Calculated properties

bilayer of boron phosphide on MoSSe (Se-Mo-S from the bottom) in AbA Ab stacking, sites lettered from the bottom, anions in capitals, strained to a common lattice by optB86b-vdW (remark: not checked against measurements; sensitive to the choice of valence shells) -> energy relative to AbA Bc stacking 43.98 meV per unit cell, perpendicular distance between facing atomic planes of neighbouring layers 3.570 angstrom